Simulation summary

Formula & System & Method & Remark & Surface stress component parallel to the 7.33 Å lattice vector (positive = tensile) [N/m] & Surface stress component perpendicular to the 7.33 Å axis (positive in tension) [N/m] & Magnitude of the surface shear stress along the 7.33 Å cell edge [N/m] \\
\hline
slab model of the monoclinic ZrO2 (111) surface (P21/c, free-standing, 5 cation layers) & 1 × (2 N replacing 3 O) per surface in a 49 Å² cell & r²SCAN+rVV10 & not checked against measurements & 5.52 & 1.35 & 0.26 \\